{"compound": "amorphous In-Zn oxide (In:Zn = 1:1)", "system": "In atom (bonded to 5 O; 3.80 Å from the defect) at an O vacancy with one H 3.4 Å away (charge -1; as H on metal; the missing O was bonded to 3 In and 1 Zn; the metals nearest to the vacant site are Zn at 1.6 Å, In at 1.9 Å, In at 1.9 Å, In at 2.8 Å and In at 3.4 Å)", "method": "HSE06 on r2SCAN geometries", "remark": "such values missed their lab check, which had only other elements; a learned potential made the glass; it may ionize in a larger cell; metals trap two of the electrons, and in HSE06 such forms are almost never as stable as charge +1", "quadrupole coupling constant C_Q of ¹¹⁵In [MHz]": -203}
{"compound": "amorphous In-Ga-Zn oxide (In:Ga:Zn = 2:1:3)", "system": "In atom (bonded to 6 O; 3.94 Å from the defect) at interstitial H (charge -1; as a hydroxyl; nearest metals Zn at 2.5 Å, Zn at 2.6 Å, Zn at 2.6 Å, Ga at 2.7 Å and In at 2.7 Å)", "method": "LAK on r2SCAN geometries", "remark": "such values missed their lab check, which had only other elements; a learned potential made the glass; it may ionize in a larger cell; metals trap two of the electrons, and in HSE06 such forms are almost never as stable as charge +1", "quadrupole coupling constant C_Q of ¹¹⁵In [MHz]": -213}
{"compound": "amorphous phase of In-Ga-Zn-O with 5:1:6 cation stoichiometry", "system": "In atom (with a share of the trapped electrons; neighbours O at 2.06, 2.13, 2.25 and 2.27 Å; nearest metal Zn at 3.18 Å; 1.96 Å from the defect) at an O vacancy with one H 3.2 Å away (charge -1; as H on metal; the missing O was bonded to 1 In, 1 Ga and 1 Zn; the metals nearest to the vacant site are In at 1.7 Å, In at 2.0 Å, In at 2.3 Å, Zn at 2.3 Å and Zn at 3.7 Å)", "method": "r²SCAN", "remark": "such values missed their lab check, which had only other elements; a learned potential made the glass; the structure isn't a minimum in HSE06; metals trap two of the electrons, and in HSE06 such forms are almost never as stable as charge +1", "quadrupole coupling constant C_Q of ¹¹⁵In [MHz]": 245, "EFG tensor asymmetry": 0.55}
{"compound": "amorphous InZnO_x (In/Zn = 2/1)", "system": "In atom (bonded to 5 O at 2.07 to 2.23 Å) (the higher in coupling of 2 such), defect-free, quenched sample 5", "method": "LAK on r2SCAN geometries", "remark": "such values missed their lab check, which had only other elements; a learned potential made the glass", "quadrupole coupling constant C_Q of ¹¹⁵In [MHz]": -201}